Sr4SbAsI2 [#10]
functional: r2SCAN + spin-orbit coupling
r2SCAN E_g w/ SOC: 1.33 eV

Pd3PtZn4 [#47]
functional: r²SCAN
average QTAIM charge of Pd: -0.45 e
average QTAIM charge of Pt: -0.78 e
average QTAIM charge of Zn: 0.53 e

Er5Mg24 [#217]
functional: r²SCAN
remark: 4f levels left out
calculated energy band gap: 0.00 eV

LiSH·H2O [#12]
functional: r2SCAN+rVV10 shifted to the HSE06 gap
refractive index n_b at 589 nm: 1.71
RI at 589 nm (vibration direction 9° from a): 1.72
principal refractive index at 589 nm (axis nearly normal to the ab plane): 1.76

Y2AgGa2 [#127]
functional: r²SCAN
average QTAIM charge of Y: 1.56 e
average QTAIM charge of Ag: -0.94 e
average QTAIM charge of Ga: -1.09 e

VW4Si10 [#139]
functional: r²SCAN
formation enthalpy: -0.33 eV atom⁻¹

HfCrB2 [#38]
functional: r²SCAN
colour parameter L*: 76
CIELAB red-green coordinate a*: 4
CIE 1976 b* coordinate: 1
chroma (C*_ab): 4

Li2Ni(PO4)F [#62]
functional: r2SCAN+U
m_e* (DOS): 10 m₀
effective conduction band density of states (300 K): 8e+20 cm⁻³
energy difference from the first conduction band to the next with the same spin: 0.00 eV
E_CBM(opposite spin) − E_CBM: 0.06 eV
effective mass of a hole (m*_h): 3.9 m₀
hole DOS mass m_dh: 3.5 m₀

Rh7SnBi2Te2 [C2/m]
functional: r²SCAN
Te 5p PDOS at E_F (states/eV/Te atom): 0.35

BaTaF7 [P21/m]
functional: r²SCAN
formation enthalpy: -3.84 eV atom⁻¹

Ti4GaSn [#187]
functional: r²SCAN
elastic shear modulus: 69.5 GPa
elastic modulus: 175 GPa
Poisson's ratio σ: 0.26
density ρ: 6.12 g/cm³
bulk modulus: 119 GPa
universal anisotropy factor A_U: 0.31

RhPtCu2 [#166]
functional: r²SCAN
mean atomic volume: 13.2 Å^3/atom